trigonal Ga2AlP3 (No. 164) by PBE => enthalpy of formation -0.1 eV/atom
tetragonal CuAgCl2 (No. 115) by GW (G0W0 from PBE) => calculated band gap 1.2 eV
trigonal CoPdNi (No. 156), -3% isotropic strain within the (11-20) plane by SevenNet-0 (machine-learned potential) => ΔE vs. the undeformed cell 22.85 meV atom⁻¹, average in-plane stress (σxx + σyy)/2 (tensile > 0) -9.635 GPa
TaWN2 (P4/mmm), on the lattice of TaNbN2 by r2SCAN => average nearest-neighbour interatomic distance 2.203 angstrom, average distance from the W site to its 6 nearest neighbors 2.204 angstrom